Simulation summary

hybrid DFT (HSE06) gives interstitial O near the SiO2/Si0.75Ge0.25(001) interface, with the Si0.75Ge0.25 strained to Si (0.8 Å into the Si0.75Ge0.25 from interface 2, bonded to 2 Si at charge 0, bonded to 2 Si at charge -2) (remark: one site in one model; a metastable level; its rebonding leaves an atom further out short of a bond; this method missed its lab check) a -1/-2 CTL relative to the Si0.75Ge0.25 VBM of 0.42 eV, an EC − Et (-1/-2, Si0.75Ge0.25) of 0.50 eV, an Et − Ev (-1/-2), a-SiO2 of 4.80 eV and a trap level (-1/-2) below EC of a-SiO2 of 2.67 eV.